Simulation summary

| Crystal | Symmetry | System | Functional | Remark | Defect formation energy [eV] |
|---|---|---|---|---|---|
| ZnCd3Te4 | P-43m, No. 215 | neutral cadmium self-interstitial, 32-atom host supercell, chemical potentials taken from the elemental phases | PET-OMAD-S (machine-learned potential) | - | 1.53 |
| WMo3Se3Te5 | P3m1 | neutral Se vacancy (site 3 of 3), 36-atom cell, from the pure elements | PBE | doubtful: it includes the strain energy of another functional's geometry | 2.91 |
| NbTa3Hf2N6 | P-6m2, No. 187 | neutral boron interstitial defect, 48-atom host supercell, chemical potentials taken from the elemental phases | PET-OMat-S (machine-learned potential) | - | 3.45 |
| fcc silver | - | neutral carbon interstitial defect, 27-atom host supercell, chemical potentials taken from the elemental phases | LDA | doubtful: it includes the strain energy of another functional's geometry | 3.67 |
| Ga2PSb | R3m | neutral H interstitial, 28-atom cell, from the pure elements | MACE-MPA-0 (machine-learned potential) | - | 0.72 |
| dhcp aluminum | P63/mmc, No. 194 | neutral hydrogen interstitial defect, 48-atom host supercell, chemical potentials taken from the elemental phases | MACE-MPA-0 (machine-learned potential) | - | 0.51 |
| Al8TaTi3 | Imm2, No. 44 | neutral titanium vacancy (site 2 of 3), 24-atom host supercell, chemical potentials taken from the elemental phases | MACE-MPA-0 (machine-learned potential) | - | 2.13 |
| 2H-molybdenum diselenide | - | neutral molybdenum self-interstitial, 24-atom host supercell, Se-rich regime | PBE+D3(BJ) | - | 4.92 |
| 2H-MoS2 | P63/mmc | neutral Mo vacancy, 24-atom cell, S-rich | PBE+D3(BJ) | - | 3.91 |
| Pb3S2Se | P-3m1, No. 164 | neutral antisite lead on the selenium sublattice, 36-atom host supercell, chemical potentials taken from the elemental phases | PBEsol | doubtful | 2.89 |
| SnGa4SiO10 | Amm2, No. 38 | neutral oxygen vacancy (site 4 of 6), 48-atom host supercell, chemical potentials taken from the elemental phases | PBE | doubtful: it includes the strain energy of another functional's geometry | 4.39 |
| SnSi3O8 | Cmmm, No. 65 | neutral oxygen vacancy (next to 3 Si), 24-atom host supercell, chemical potentials taken from the elemental phases | AM05 | doubtful: it includes the strain energy of another functional's geometry | 6.12 |
| hexagonal germanium dioxide | - | neutral oxygen vacancy, 27-atom host supercell, Ge-rich regime | PET-OMat-S+D3(BJ) (machine-learned potential) | - | 0.69 |
| B2 AlIr | Pm-3m, No. 221 | neutral aluminum vacancy, 32-atom host supercell, Al-rich regime | AM05 | doubtful: it includes the strain energy of another functional's geometry | 2.24 |
| Sc2SeTe2 | P-6m2 | neutral Sc vacancy (3-fold site), 35-atom cell, from the pure elements | PBE | - | 2.58 |
| 2H-aluminum phosphide | - | neutral hydrogen interstitial defect, 36-atom host supercell, Al-rich regime | AM05 | doubtful: it includes the strain energy of another functional's geometry | 1.95 |